CH₂C(N)NH* dissociation to CH₂C(N)N* + H* on the NiSi(111) surface exposing both Ni and Si by harmonic transition-state theory on RPBE//rev-vdW-DF2 (remark: the surface itself rearranges) -> log10 of the forward rate constant in s⁻¹ (200 °C) -1.1, log10 of the forward rate constant in s⁻¹ (300 °C) 1.4, log10 of the forward rate constant in s⁻¹ (400 °C) 3.1, log10 of the backward rate constant in s⁻¹ (300 °C, per site at unit coverages) 2.5
surface reaction Mo(OH)Cl₄(ads) → MoOCl₄(ads) + H(ads) on the Mo/N-terminated (001) plane of β-Mo₂N by harmonic transition-state theory on r2SCAN+rVV10//rev-vdW-DF2 (remark: the same calculation in rev-vdW-DF2 missed its lab check on barriers; may include the slab's own magnetism) -> log10 of the forward rate constant in s⁻¹ (200 °C) -1.2, log10 of the forward rate constant in s⁻¹ (300 °C) 1.3, log10 of the forward rate constant in s⁻¹ (400 °C) 3.1
CH₂CH₂CHC(a) → CHCH₂CHC(a) + H(a) on the Rh(211) facet by harmonic transition-state theory on RPBE//rev-vdW-DF2 -> log10 of the forward rate constant in s⁻¹ (200 °C) 8.5, log10 of the forward rate constant in s⁻¹ (300 °C) 9.3, log10 of the forward rate constant in s⁻¹ (400 °C) 9.9, log10 of the backward rate constant in s⁻¹ (300 °C, per site at unit coverages) 7.4
the reaction CCCCC* → CCC* + C2* on Ru(0001) by harmonic transition-state theory on optB88-vdW//rev-vdW-DF2 (remark: the same calculation in rev-vdW-DF2 missed its lab check on barriers; the barrier may be too low, as DFT didn't follow the whole path) -> log10 of the forward rate constant in s⁻¹ (200 °C) -0.2, log10 of the forward rate constant in s⁻¹ (300 °C) 2.1, log10 of the forward rate constant in s⁻¹ (400 °C) 3.6, log10 of the backward rate constant in s⁻¹ (300 °C, per site at unit coverages) 1.2
the reaction Hf(NH)Br2* → HfNBr2* + H* on Hf/N-terminated HfN(100) by harmonic transition-state theory on RPBE//rev-vdW-DF2 (remark: the program warned about an electronic state; the barrier may be too low, as DFT didn't follow the whole path) -> log10 of the forward rate constant in s⁻¹ (200 °C) 2.7, log10 of the forward rate constant in s⁻¹ (300 °C) 4.4, log10 of the forward rate constant in s⁻¹ (400 °C) 5.6, log10 of the backward rate constant in s⁻¹ (300 °C, per site at unit coverages) 3.2
reaction Al(Me-amd)Cl2* → AlCl2* + Me-amd* on Al-terminated θ-CuAl2(001), Me-amd: N,N'-dimethylacetamidinate by harmonic transition-state theory on optB88-vdW//rev-vdW-DF2 (remark: the same calculation in rev-vdW-DF2 missed its lab check on barriers) -> log10 of the forward rate constant in s⁻¹ (200 °C) 8.2, log10 of the forward rate constant in s⁻¹ (300 °C) 9.3, log10 of the forward rate constant in s⁻¹ (400 °C) 10.0, log10 of the backward rate constant in s⁻¹ (300 °C, per site at unit coverages) 8.9, log10 of the reaction probability per collision from the gas (300 °C) 0.0
surface decomposition of CH₂* to CH* + H* on the Si termination of CoSi₂(111) by harmonic transition-state theory on rev-vdW-DF2 (remark: this method missed its lab check on barriers) -> log10 of the forward rate constant in s⁻¹ (200 °C) -3.5, log10 of the forward rate constant in s⁻¹ (300 °C) -0.6, log10 of the forward rate constant in s⁻¹ (400 °C) 1.4, log10 of the backward rate constant in s⁻¹ (300 °C, per site at unit coverages) 5.5
reaction MoH2(Cp)* → MoH2* + (Cp)* on Si-terminated Mo3Si(110) by harmonic transition-state theory on rev-vdW-DF2 (remark: this method missed its lab check on barriers) -> log10 of the forward rate constant in s⁻¹ (200 °C) -12.1, log10 of the forward rate constant in s⁻¹ (300 °C) -7.7, log10 of the forward rate constant in s⁻¹ (400 °C) -4.6, log10 of the backward rate constant in s⁻¹ (300 °C, per site at unit coverages) 6.9
reaction MoCp(CO)2(NO)* → Mo(cyclo[CCHCHCHCH])(CO)2(NO)* + H* on Mo(110) precovered with 1.7 (Cp) per nm², slab cell with a surface area of 1.75 nm² by harmonic transition-state theory on optB88-vdW//rev-vdW-DF2 (remark: the same calculation in rev-vdW-DF2 missed its lab check on clean surfaces' barriers; an adsorbed state may be short-lived; it may split as it lands; the barrier may be too high, as the path starts above the reactants' lowest state; may be too fast, as any rise to the separated fragments isn't counted) -> log10 of the forward rate constant in s⁻¹ (200 °C) -11.7, log10 of the forward rate constant in s⁻¹ (300 °C) -7.5, log10 of the forward rate constant in s⁻¹ (400 °C) -4.5
the reaction CH2* → CH* + H* on Si-terminated PtSi(011) (axes b < a < c) by harmonic transition-state theory on r2SCAN+rVV10//rev-vdW-DF2 (remark: the same calculation in rev-vdW-DF2 missed its lab check on barriers) -> log10 of the forward rate constant in s⁻¹ (200 °C) -5.5, log10 of the forward rate constant in s⁻¹ (300 °C) -2.2, log10 of the forward rate constant in s⁻¹ (400 °C) 0.1
the reaction SiH2SiH2* → 2 SiH2* on Si-terminated tetragonal WSi2(112) by harmonic transition-state theory on rev-vdW-DF2 (remark: this method missed its lab check on barriers) -> log10 of the forward rate constant in s⁻¹ (200 °C) 4.2, log10 of the forward rate constant in s⁻¹ (300 °C) 5.7, log10 of the forward rate constant in s⁻¹ (400 °C) 6.8, log10 of the backward rate constant in s⁻¹ (300 °C, per site at unit coverages) 4.5
*BHOC(CF₃)(CHC(CF₃)(O)) dissociation to *hfac + *BH on Ir(111), hfac: hexafluoroacetylacetonate by harmonic transition-state theory on RPBE//rev-vdW-DF2 -> log10 of the forward rate constant in s⁻¹ (200 °C) 2.6, log10 of the forward rate constant in s⁻¹ (300 °C) 4.3, log10 of the forward rate constant in s⁻¹ (400 °C) 5.5, log10 of the backward rate constant in s⁻¹ (300 °C, per site at unit coverages) 5.0
the reaction CCCC* → 2 C2* on Al-terminated Al3Ta(110) by harmonic transition-state theory on r2SCAN+rVV10//rev-vdW-DF2 (remark: the same calculation in rev-vdW-DF2 missed its lab check on barriers) -> log10 of the forward rate constant in s⁻¹ (200 °C) 6.6, log10 of the forward rate constant in s⁻¹ (300 °C) 7.8, log10 of the forward rate constant in s⁻¹ (400 °C) 8.7
the reaction Ti(NH3)I* → Ti(NH2)I* + H* on N/Ti-terminated TiN(100) by harmonic transition-state theory on rev-vdW-DF2 (remark: this method missed its lab check on barriers) -> log10 of the forward rate constant in s⁻¹ (200 °C) 8.8, log10 of the forward rate constant in s⁻¹ (300 °C) 9.3, log10 of the forward rate constant in s⁻¹ (400 °C) 9.6, log10 of the backward rate constant in s⁻¹ (300 °C, per site at unit coverages) 2.1
CH₄(a) → CH₃(a) + H(a) on the Pt(111) facet by harmonic transition-state theory on RPBE//rev-vdW-DF2 (remark: the reactant is unbound in this method, so this means little) -> log10 of the forward rate constant in s⁻¹ (200 °C) 1.9, log10 of the forward rate constant in s⁻¹ (300 °C) 3.5, log10 of the forward rate constant in s⁻¹ (400 °C) 4.7
the reaction CH3OH* → CH3* + OH* on Si-terminated C54-TiSi2(111) by harmonic transition-state theory on rev-vdW-DF2 (remark: this method missed its lab check on barriers; a structure isn't fully relaxed) -> log10 of the forward rate constant in s⁻¹ (200 °C) 4.2, log10 of the forward rate constant in s⁻¹ (300 °C) 5.9, log10 of the forward rate constant in s⁻¹ (400 °C) 7.2, log10 of the backward rate constant in s⁻¹ (300 °C, per site at unit coverages) -5.4, log10 of the reaction probability per collision from the gas (300 °C) -6.7